DFT results

At the r2SCAN meta-GGA level, a Zn atom (bonded to 4 O; 2.85 Å from the defect) at an O vacancy with one H 2.7 Å away (charge -1; as H on metal; the missing O was bonded to 4 In; the metals nearest to the vacant site are In at 1.9 Å, In at 2.3 Å, In at 2.6 Å, In at 2.7 Å and In at 2.8 Å) in a-InGaZnO (In:Ga:Zn = 3:1:1) (remark: not checked against measurements; a learned potential made the glass; it may ionize in a larger cell; metals trap two of the electrons, and in HSE06 such forms are almost never as stable as charge +1; without the cell's charged background, about 0.2 eV higher per unit of positive charge; with the core hole its sign may differ) shows an initial-state Zn 1s core-level binding energy shift relative to the Zn average in the defect-free film of 0.26 eV and an initial-state contribution to the Zn 1s binding energy shift, referenced to the same atom with no defect present of -0.02 eV.
According to PBEsol on HSE06 geometries, O at an interstitial site paired with a Ga substitutional on Si in 4H-SiC (4H polytype, charge 0, spin 1/2, on the quasi-cubic site of Si, about Cs symmetry, nucleus: O with 1 C at 1.35 Å, 1 Si at 1.65 Å and 1 Ga at 2.01 Å, part of the defect, 1.35 Å from the atom with the most spin) has a ¹⁷O hyperfine coupling (Axx + Ayy + Azz)/3 of -21.3 MHz, an axial component of the ¹⁷O hyperfine tensor, (A∥ − A_iso)/2 of -16.9 MHz, a ¹⁷O quadrupole coupling constant of 7.74 MHz and a net unpaired spin inside the atomic Voronoi polyhedron of 0.097 electrons.
At the HSE06 hybrid DFT level, a W substitutional on Hf paired with a Mg substitutional on Hf in monoclinic HfO2 (charge -1, spin 1/2, about C1 symmetry, nucleus: O with 3 Hf at 2.15 to 2.26 Å and 1 W at 2.17 Å, 2.17 Å from the atom with the most spin) shows a principal component of A(¹⁷O) with the smallest absolute value of 1.54 MHz, a ¹⁷O principal hyperfine coupling constant (middle by magnitude) of 3.15 MHz, a ¹⁷O HFC principal value Aii (greatest in magnitude) of -11.2 MHz and a core spin-polarisation contribution to A_iso(¹⁷O) of 2.09 MHz.
At the r2SCAN meta-GGA level, La diffusion by exchange with a vacancy in NiSi (Pnma) (Si sublattice, paired with V_Si, lattice parameters b < a < c, rich limits at the elemental references or the onset of spontaneous vacancy formation, other compounds not considered) (remark: this method missed its lab check; may not be converged with the cell's size; an upper bound; diffusion in real samples may be far faster) shows an activation energy for diffusion including vacancy formation in the nickel-rich limit of 0.20 eV and an activation energy for diffusion including vacancy formation in the silicon-rich limit of 1.14 eV.